DFT results

hexagonal La2O3(0001) + 7.5 HCl/nm² (adsorbed on the bare surface), 1.20 nm² cell by r2SCAN+rVV10 (remark: a rebuilt layer, which a real surface needn't reach; from a provisional projection) => mean pre-modification ICOHP of the unbroken back bonds to O for a lifted surface La atom that binds 4 added Cl -2.80 eV, average ICOHP(La–O) after modification over the back bonds that remain intact for a lifted surface La bound to 4 added Cl -4.42 eV
rutile-type SnO2(110) slab with 3.1 HBr per nm² adsorbed on its originally bare surface, 1.29 nm² cell by r2SCAN+rVV10 (remark: from a provisional projection; sensitive to the slab's thickness) => back-bond strength as mean ICOHP before modification, Sn–O bonds that stay intact at surface Sn bonding to 1 added Br -5.00 eV, ⟨ICOHP⟩ of intact Sn–O backbonds, after modification, surface Sn with 1 added Br -4.42 eV